trigonal Ba$_2$HfSe$_6$Zr in P$\bar{3}$m1, no. 164 by SevenNet-l3i5 (machine-learned potential) => C$_{11}$ 56.37 GPa, C$_{12}$ 30.20 GPa, C$_{13}$ 16.19 GPa, C$_{33}$ 67.73 GPa, C$_{44}$ -10.24 GPa